First-principles data

Task: estimate the RPBE ΔSCF on r²SCAN+rVV10 geometries result for a surface Co atom (bonded to H and 9 Co, and to O of the adsorbate; 0.1 Å above the adsorbate-free surface's top heavy atom) beside the adsorbed product of the step H2O → OH* + H* (H2O dissociates at a bond to H) on bare (0001)-oriented cobalt surface (coverage 1.19 per nm²) (remark: its calibration, in a metal, may not carry over; the product may have lower forms; about the mean of a spin-split line).
Answer: core-level Co 2p3/2 binding energy (from the Fermi level, calibrated to one measured line) 778.13 eV